Simulation summary

monoclinic HfO2, substitutional C on the O site next to substitutional W on the Hf site, charge -2, spin 1, on the O site with 4 Hf at a mean 2.20 Å, about C1 symmetry, nucleus: Hf with 7 O at 2.03 to 2.27 Å, 3.92 Å from the atom with the most spin; HSE; net spin on the atom (in its Voronoi cell) 0.008 electrons; net d spin on the atom (in its PAW sphere) 0.008 electrons
rock-salt CaO supercell with 4 of its 16 Ca atoms replaced by Mg, one quasi-random cell, stress-free, space group Cm, pseudocubic axes a ≤ b ≤ c; DFT-LDA (remark: the same calculation in PBEsol on the r2SCAN+rVV10 structure missed its lab check); optical permittivity along a 3.77; optical permittivity along b 3.77; optical permittivity along c 3.78
gas-phase abstraction TS for RhH(PF3)4 + H → Rh(PF3)4 + H2, doublet path; ωB97X-D3(BJ); magnitude of the imaginary frequency 472 cm-1; total Hirshfeld charge on the first reactant's atoms -0.03 e; net spin population on the first reactant's atoms 0.17
gaseous ScCl3(NCMe), name: (acetonitrile)trichloroscandium; r2SCAN-D4//ωB97X-D3(BJ) (remark: not checked against measurements); adiabatic electron affinity (the anion is rearranged) 1.61 eV; anion vertical detachment energy (the anion is rearranged) 3.32 eV
NaCl-type GaN with 8.33% Be and 8.33% Zr substitution on the cation sublattice, stress-free, one quasi-random Ga40Be4Zr4N48 cell; r2SCAN+rVV10; effective coordination number of Ga 5.8; mean bond length of Ga 2.103 Å; effective coordination number of Zr 5.8; mean bond length of Zr 2.184 Å; effective coordination number of Be 3.0; mean bond length of Be 1.718 Å
TiSi in Pnma, Cu migration by the vacancy mechanism, on Si's site, paired with a vacancy of Si, axes b < c < a; RPBE on r2SCAN geometries (remark: not checked against measurements); solute-vacancy binding energy (positive if they attract) -0.03 eV
aqueous reaction Hf(OSiH3)2(OH)-OSiH3 + F⁻ (Hf–O cleavage, Hf silicate cluster model), 3 further explicit waters, etchant at 1 mol/L, a path on which the metal first binds the new group; r2SCAN-D4/SMD//B3LYP-D4 (remark: this method missed its lab check; includes the metal's uptake of water; the metal may hold too few waters; forms with a further bridge, which can be much lower, were left out); Gibbs energy of the reactant complex relative to the separated reactants (25 °C) -40.7 kJ/mol; Gibbs energy of the first transition state relative to the separated reactants (Hf-F forms, 25 °C) -6.2 kJ/mol; Gibbs energy of the first intermediate relative to the separated reactants (with the bond whole and a new group other than water on the metal, 25 °C) -73.1 kJ/mol; Gibbs energy of the second transition state relative to the separated reactants (2 H transfers, 25 °C) -44.6 kJ/mol; Gibbs energy of the second intermediate relative to the separated reactants (with the bond whole and a new group other than water on the metal, 25 °C) -41.6 kJ/mol; Gibbs energy of the third transition state relative to the separated reactants (Hf-O breaks, 25 °C) -13.0 kJ/mol
short-circuited VN(111)/GaN(0001)/VN(111) capacitor with a wurtzite film and V-terminated electrodes, 8 cation planes thick, rock-salt VN strained to fit the film, single domain; PBEsol on r2SCAN+rVV10 geometries (remark: not checked against measurements; an interface reacted; carriers spilled into the film in r2SCAN+rVV10, so barriers and fields reflect a pinned band edge, not the interface); out-of-plane electric field in the film (negative if it opposes the polarization) 11.0 MV/cm
otherwise clean germanium (001)-(2×1) surface, reaction SnH3* → SnH2* + H* (decomposition of an adsorbed fragment; the group's H moves to a surface Ge atom that is bonded to its site, and its Sn atom bonds to a surface Ge atom that is bonded to its site) at neighbouring atoms of two dimers in one row (Ge-SnH3 and Ge-H), 2.56 nm² cell; RPBE//r2SCAN+rVV10 (remark: not checked against measurements); reaction energy (to the product, at the best site found) -0.22 eV
InP in F-43m, Si substituting for In at the P core of the full 60° dislocation, Burgers vector 1/2⟨110⟩, line along ⟨110⟩, glide plane (111), core structure: glide set, with a 5/7 ring and a single period, one defect per 16.7 Å of line; dielectric-dependent r2SCAN hybrid on r2SCAN geometries (remark: the same calculation in r2SCAN missed its lab check in Si; includes the potential of a charged line, which depends on the cell); binding energy to the dislocation (positive if they attract, charge +1) 0.84 eV
β-Si3N4(0001) functionalized with 6.0 NH2 and 6.0 NH per square nanometer, reaction N-H* + SiHMe3 → N-SiMe3* + H2 (first ligand exchange), 1.50 nm² cell; HSE06-D3(BJ)//r2SCAN+rVV10 with a ωB97M-V cluster correction (remark: r2SCAN+rVV10 missed its lab check on barriers); activation barrier (from the adsorbed state) 1.88 eV; transition-state energy (relative to the separated reactants) 1.48 eV; reverse barrier (from the adsorbed products) 2.36 eV; overall barrier (largest rise from any state to a later one, desorption included) 1.88 eV
amorphous GaZnO_x (Ga/Zn = 2/1), O atom (bonded to 1 Ga and 2 Zn; 2.58 Å from the defect) at interstitial H (charge -1; as H on metal; nearest metals Ga at 1.6 Å, Ga at 2.7 Å, Zn at 3.0 Å, Zn at 3.0 Å and Ga at 3.1 Å); HSE06 on r2SCAN geometries (remark: such values missed their lab check; a learned potential made the glass; usually not the lowest form at this charge); quadrupole coupling C_Q of ¹⁷O 5.22 MHz
AlNTi2 in P63/mmc, vacancy-mediated migration of Cr, on Al's site, paired with a vacancy of Al; r²SCAN (remark: not checked against measurements; activation energies built on it missed their lab check); migration barrier (within the (001) plane) 0.87 eV; top of the highest hop in which the guest moves (above the lowest guest-vacancy pair) 0.76 eV
rock salt AlN with Be on 8.33% of the cation sites and Ge on 8.33% of the cation sites, stress-free, one quasi-random Al40Be4Ge4N48 cell; r2SCAN+rVV10; mean Bader charge of Al 2.54 e; mean Bader charge of Ge 2.21 e; mean Bader charge of Be 1.75 e; mean Bader charge of N -2.45 e
amorphous InZnO_x (In/Zn = 5/1), O atom (bonded to 1 In and 3 Zn; 3.07 Å from the defect) at an O vacancy (charge +2; the missing O was bonded to 1 In and 2 Zn; nearest metals Zn at 2.0 Å, Zn at 2.1 Å, In at 2.3 Å, Zn at 3.2 Å and In at 3.6 Å); LAK on r2SCAN geometries (remark: such values missed their lab check; a learned potential made the glass); quadrupole coupling C_Q of ¹⁷O -3.14 MHz
Ir(111) covered by a quarter monolayer of fcc-hollow O in a (2×2) structure, band of the skeletal bend at C bonded to three C and Ru (mixed with the skeletal bend at CH2 bonded to two C; the highest in wavenumber of 4 such; one mode per cell) at the reacting site after the step Ru(EtCp)2 → C14H17Ru* + H* (Ru(EtCp)2 dissociates at a C-H bond of an ethyl's CH3), 1.0 nm² cell; r2SCAN+rVV10 (remark: the product may have lower forms); share of the named motion in the band 31 %
HfS2, P-3m1 phase, with 5.56% of S replaced by N (1.7 × 10^21 cm^-3), bulk layered crystal, periodic array of neutral dopants, at the undoped r2SCAN+rVV10 lattice, no spin-orbit coupling; HSE06 on r2SCAN+rVV10 geometries (remark: not checked against measurements); Fermi level below the valence band edge 0.276 eV; Fermi level below the conduction band edge 2.336 eV
rhombohedral Bi2Te3 in R-3m, Ni on Bi's site; r2SCAN+rVV10; unpaired electrons (charge +1) 0.0; unpaired electrons (charge 0) 1; unpaired electrons (charge -1) 2; local moment on the Ni atom (charge 0, in its PAW sphere) 0.80 μB; local moment on the Ni atom (charge -1, in its PAW sphere) 1.28 μB
Hf2Si2O5N2 glass, reaction Si-N + HBr → Si-Br + H-N of one molecule with one Si-N bond, at one 1.75 Å bond picked for a low transition state and as typical, with the attacked Si bonded to 2 O and 2 N, and the leaving N to 3 Si at angles of 110° and 120° to the bond, with the molecule beside it, before it reacts; r2SCAN+rVV10 (remark: a learned potential made the glass; other bonds change too); distance from the attacked Si to the leaving N 1.75 Å; distance from the attacked Si to the molecule's Br 3.52 Å; distance from the molecule's Br to the transferred H 1.43 Å; distance from the leaving N to the transferred H 4.53 Å
the gas-phase dissociation Te(NH2)(OtBu)⁻ → Te(OtBu)⁻ + NH2; ωB97M-V//ωB97X-D3(BJ) (remark: not checked against measurements); dissociation energy at 0 K 1.21 eV
interstitially incorporated O2 molecule in amorphous gallium-zinc oxide (Ga:Zn molar ratio of 1:2), mean over sites beside voids; r2SCAN + transition-state theory (remark: a learned potential made the glass; not checked against measurements; it may sooner change its charge at most sites; a lower hop is often missed; one hop doesn't show how mobile it is); log10 of the lowest-barrier hop's rate per second (charge 0, O2 moves to another place, at 100 °C) -6.4; log10 of the lowest-barrier hop's rate per second (charge 0, O2 moves to another place, at 250 °C) -1.2; log10 of the lowest-barrier hop's rate per second (charge 0, O2 moves to another place, at 400 °C) 1.7
reaction AlH3(N(CH3)3)* → AlH2(N(CH3)3)* + H* on Al/Ni-terminated NiAl(110) precovered with 3.2 PF3 per nm², 0.94 nm² cell; harmonic transition-state theory on optB88-vdW//rev-vdW-DF2 (remark: the same calculation in rev-vdW-DF2 missed its lab check on clean surfaces' barriers; may be too fast, as any rise to the separated fragments isn't counted); log10 of the forward rate constant in s⁻¹ (200 °C) 12.8; log10 of the forward rate constant in s⁻¹ (300 °C) 12.9; log10 of the forward rate constant in s⁻¹ (400 °C) 12.9; log10 of the reaction probability per collision from the gas (300 °C, if the layer doesn't block it) 0.0
adsorbate-free Co(0001), N atom (bonded to 3 F, and to Co of the surface) of intact adsorbed NF3, coverage 1.19 per nm²; PBEsol ΔSCF on r2SCAN+rVV10 geometries (remark: not checked against measurements; at best metastable, as a reacted form is lower); core-level N 1s binding-energy shift (relative to N bonded to 3 F in gaseous NF3, after adding the adsorbate-free surface's work function) -4.38 eV
InGaZnO4 in P2/m, Ga on Zn's site next to a vacancy of Zn, with its cations ordered, net spin 1 μB at charge +2 and 0 μB at charge +1; HISS (remark: one charge is never the lowest (negative U); such values missed their lab check); relaxation energy (charge +2, from the geometry of charge +1) 1.57 eV; Huang Rhys factor (charge +2, from the geometry of charge +1) 42; effective phonon energy (charge +2, along the +2/+1 configuration coordinate) 34 meV; relaxation energy (charge +1, from the geometry of charge +2) 1.71 eV; Huang Rhys factor (charge +1, from the geometry of charge +2) 42; effective phonon energy (charge +1, along the +2/+1 configuration coordinate) 37 meV
amorphous In-Ga-Zn-O (In:Ga:Zn = 4:1:1), O atom (of those within 4 Å) whose 1s level changes most at an O vacancy (charge 0); r2SCAN ΔSCF (remark: not checked against measurements; a learned potential made the glass; some sites may ionize in a larger cell; some sites aren't minima in HSE06; some sites include a lasting rearrangement of the glass); core-level O 1s binding-energy shift (relative to its element's mean in the defect-free film, mean over the 3 sites where it's bonded to 3 In) -0.31 eV; core-level O 1s binding-energy shift (relative to its element's mean in the defect-free film, mean over the 3 sites where it's bonded to 3 In and 1 Zn) 0.06 eV; core-level O 1s binding-energy shift (relative to its element's mean in the defect-free film, mean over the 6 sites where it's bonded to 4 In) -0.03 eV
RuO4 adsorbate on a fluorinated anatase TiO2(101) slab with 5.2 nm⁻² terminal F and 5.2 nm⁻² bridging F, coverage 0.86 per nm², intact; r2SCAN+rVV10; deformation energy of the surface 0.01 eV; deformation energy of the adsorbate 0.00 eV; interaction energy of the deformed adsorbate and surface -0.36 eV; nonlocal dispersion term of the adsorption energy -0.22 eV; zero-point energy change on adsorption 0.01 eV; highest harmonic wavenumber of the adsorbate 988 cm-1
gaseous OEt, name: ethoxyl radical; binary-encounter-Bethe (BEB) theory on G0W0 levels//ωB97X-D3(BJ) (remark: not checked against measurements; a structure keeps a stray imaginary mode); electron energy at the peak of the ionization cross section 82 eV
β-Ga2O3 in C2/m, substitutional Li on the Ga site next to a missing O atom, charge -2, on the O site with 3 Ga at 1.84 to 1.94 Å and the Ga site with 6 O at 1.94 to 2.07 Å; r²SCAN (remark: such values missed their lab check, which had only other elements); initial-state Ga 2p binding-energy shift from the perfect crystal (mean over 2 atoms 2.4 Å from the defect's centre) -0.56 eV; initial-state Ga 2p binding-energy shift from the perfect crystal (mean over 2 atoms 3.1 Å from the defect's centre) -0.93 eV; initial-state Ga 2p binding-energy shift from the perfect crystal (one atom 3.2 Å from the defect's centre) -0.84 eV; initial-state Ga 2p binding-energy shift from the perfect crystal (one atom 3.7 Å from the defect's centre) -0.83 eV
Au atom dissolved interstitially in amorphous La2O3, charge +1, mean over cells; PBEsol on r2SCAN geometries (remark: not checked against measurements; a learned potential made the glass); barrier to migrate 10 Å from its lowest site 2.58 eV
2L MgI2 with parallel AbC BcA stacking, sites lettered from the bottom, anions in capitals; DFT-LDA (remark: not checked against measurements); energy relative to AbC AbC stacking 3.77 meV per unit cell; interlayer spacing between the facing atomic planes 3.404 Å; interlayer shear mode of rigid layers 12.8 cm-1; interlayer breathing mode of rigid layers 26.3 cm-1
gaseous IrMe(CO)2, name: dicarbonyl(methyl)iridium; binary-encounter-Bethe (BEB) theory on G0W0 levels//ωB97X-D3(BJ) (remark: not checked against measurements); total electron-impact ionization cross section at 10 eV 0.320 Å²; total electron-impact ionization cross section at 12 eV 1.35 Å²; total electron-impact ionization cross section at 15 eV 3.03 Å²; total electron-impact ionization cross section at 20 eV 6.27 Å²; total electron-impact ionization cross section at 30 eV 11.2 Å²; total electron-impact ionization cross section at 50 eV 15.2 Å²
bare Al(111) substrate, ordered monolayer of the thiol C12H23F3S (R-SH → RS* + ½ H2, R = 12,12,12-trifluorododecyl), 4.84 molecules per nm², 1 per cell; BEEF-vdW on rev-vdW-DF2 geometries (remark: not checked against measurements; a thicker slab binds a little more weakly); reaction energy per molecule (from the uncoated surface and the gas, negative if favourable) -1.62 eV